DFT results

crystal, symmetry, system, theory, remark, result
K2NiCl4, #123, -, PBEsol, doubtful: two programs disagree under PBEsol, computed E_gap 0.56 eV
In2Bi2Se5, #164, -, BEEF-vdW, -, C44 8.23 GPa; Poisson's ratio (Hill) 0.238
lutetium scandate, #11, -, r2SCAN, -, formation energy -3.76 eV atom⁻¹
WC-type hafnium monosulfide, -, -2.4% biaxial strain in the (11-20) plane, BLYP, -, V/N 17.6 Å³/atom